HfZrCu3(010) slab (Cmcm), 12.6 Å film | LDA+SOC | D(E) averaged from about 0.2 eV below to about 0.2 eV above E_F: 0.595 states/eV per atom
Co3Pt4Cu(110) slab (P4/mmm), 9.5 Å film | optB88-vdW | D(E) averaged from about 0.2 eV below to about 0.2 eV above E_F: 1.230 states/eV per atom | degree of spin polarisation around E_F: -68.79 % | maximum atom-resolved spin moment: 2.040 μB
Sc4AsTe3 (I4/mmm), (100) surface, 11.4 Å film | DFT (LDA) | D(E) averaged from about 0.2 eV below to about 0.2 eV above E_F: 0.783 states/eV per atom
TiNbGe(001) slab (I4/mmm), 14.2 Å film | DFT-HSE06 | D(E) averaged from about 0.2 eV below to about 0.2 eV above E_F: 0.420 states/eV per atom